Calculated properties

* P in place of Si at the WSi<sub>2</sub>(110) (tetragonal) / TiN(111) (N-terminated) coincidence interface, Γ = 1/0.71 atoms/nm², 4:9 interface supercell, twisted by 0.2°, TiN lattice strained 1.2% and 0.4%: r²SCAN (remark: not checked against measurements; an idealized interface, with no sites tried inside the TiN; the fracture surfaces are metastable) free-surface segregation energy from a substitutional site in bulk WSi2 (negative if bound) (solute on the WSi2 fracture surface) -1.84 eV
* Ti_W substitutional defect at the coincidence-site interface of tetragonal-phase WSi<sub>2</sub>(110) and Ta-terminated WC-structured TaN(0001), Γ = 1/0.71 atoms/nm², 4:9 interface supercell, twisted by 0.2°, TaN lattice strained 3.1% and 2.3%: r²SCAN (remark: not checked against measurements; an idealized interface, with no sites tried inside the TaN; the host has moments that may be an artifact; the conductor would break within itself first) free-surface segregation energy from a substitutional site in bulk WSi2 (negative if bound) (solute on the WSi2 fracture surface) -0.66 eV